gaseous YH(NMe2)2, name: bis(dimethylamido)hydridoyttrium by ωB97M-V//ωB97X-D3(BJ) -> Y(5s) character of the attached electron's orbital at the anion's equilibrium geometry 36 %, Y(4d) character of the attached electron's orbital at the anion's equilibrium geometry 22 %, proportion of the added electron's orbital lying outside the occupied shells of the free atoms at the optimized anion geometry 35 %, root-mean-square (RMS) radius of the orbital occupied by the extra electron in the geometry-optimized anion 2.7 Å